Calculated properties

| compound | symmetry | case | method | result |
|---|---|---|---|---|
| Zr2Ti2Si3Ge | P1 | neutral Si-on-Ge antisite, 32-atom cell, from the pure elements | SevenNet-0 (machine-learned potential) | E_f -0.3 eV |
| ClHK2 | No. 166 | (11-20) surface plane, 4.3-Å-thick slab | DFT (r2SCAN) | calculated E_gap 3.8 eV |
| rutile MgF2 | P42/mnm | (001) surface, 4.6 Å film | DFT-PBE | ionization energy 7.6 eV |
| BrY | No. 164 | 2D sheet, 1L nanosheet | r2SCAN+D3(BJ) | mean nearest-neighbour distance 2.912 Å; thickness between the outermost atoms 6.762 Å; lattice constant a 3.763 Å |